First-principles data

[Hf(C6H8N3O2)(OH)3(H2O)] in water, capped octahedral, singlet, ligand bound by 1 amine N, 1 carboxyl O and 1 ring N, protonated at ring N; ligand, in any protonation state: L-histidinate / ωB97M-V/SMD//B3LYP-D4 with no outer waters / Wiberg bond order from Hf to the ligand's carboxyl O 0.42 / Wiberg bond order from Hf to the ligand's amine N 0.34 / Wiberg bond order from Hf to the ligand's ring N 0.34 / lowest Wiberg bond order from Hf to hydroxide 0.75 / highest Wiberg bond order from Hf to hydroxide 0.78 / Wiberg bond order from Hf to water 0.28